[hybrid DFT (HSE06)] SnSi2Ge3C2 in Pmm2, No. 25 (remark: doubtful: it includes the strain energy of another functional's geometry): formation energy = 0.60 eV/atom
[DFT-PBEsol] iron sesquioxide (Fe2O3) in R-3c, No. 167, substitutional germanium impurity at the iron site, 1 in 16 (remark: doubtful: the cell isn't fully relaxed): density of states within about 0.4 eV of the Fermi level = 0.695 states/eV per atom, spin polarisation near the Fermi level = -76.51 %, net spin moment of the cell = 14 μB, largest spin moment on one atom = 0.930 μB
[hybrid DFT (HSE06)] BaSrAl4S8 in C222, No. 21: calculated band gap = 4.87 eV
[DFT (LDA)] Sr2CdPAs in Cmc21, No. 36, (110) facet, 12.6 Å film: electron affinity = 2.55 eV